Q: What does r2SCAN+U give for MoNbCrO6 (C2/c)?
A: The spin splitting between the valence band edges is 1.70 eV and the onset of opposite-spin states above the bottom of the conduction band is 0.70 eV.

Task: estimate the r2SCAN+U result for K3Na3PuI8 (R-3m).
Answer: spin splitting between the valence band edges 3.41 eV and onset of opposite-spin states above the bottom of the conduction band 0.13 eV

Task: estimate the r2SCAN+U result for AuFeF6 (R-3).
Answer: spin splitting between the valence band edges 0.88 eV and onset of opposite-spin states above the bottom of the conduction band 1.41 eV

Q: What does r2SCAN+rVV10 give for Rb2SrUSe4 (P2/m)?
A: The spin splitting between the valence band edges is 1.04 eV and the onset of opposite-spin states above the bottom of the conduction band is 0.97 eV.

Q: What does DFT-r2SCAN give for LiCm2RuO6 (P21/c)?
A: The spin splitting between the valence band edges is 0.07 eV and the onset of opposite-spin states above the bottom of the conduction band is 2.38 eV.

Task: estimate the r2SCAN+U result for CuBaO2 (P3121).
Answer: spin splitting between the valence band edges 0.12 eV and onset of opposite-spin states above the bottom of the conduction band 1.95 eV

Task: estimate the r2SCAN+rVV10 result for PdLiH2F8 (P-1).
Answer: spin splitting between the valence band edges 0.20 eV and onset of opposite-spin states above the bottom of the conduction band 2.23 eV

Task: estimate the DFT-r2SCAN result for SrRuO4Cl (P-1).
Answer: spin splitting between the valence band edges 1.13 eV and onset of opposite-spin states above the bottom of the conduction band 0.24 eV